At the LDA level, Se4O9 (#148) shows a volume of 12 Å3/atom.
At the WC level, ordered CdS0.5Se0.5 (#115) shows a volume of 26 Å3/atom.